At the harmonic transition-state theory on RPBE//rev-vdW-DF2 level, the reaction Mo(CH2CHCH2)Cp(CO)2* → Mo(CH2CHCH)Cp(CO)2* + H* on Mo(110) precovered with 4.6 O per nm² (1.75 nm² cell) (remark: may be too fast, as any rise to the separated fragments isn't counted) shows a log10 k_fwd (s⁻¹) at 200 °C of 8.6, a log10 k_fwd (s⁻¹) at 300 °C of 9.4 and a log10 k_fwd (s⁻¹) at 400 °C of 10.0.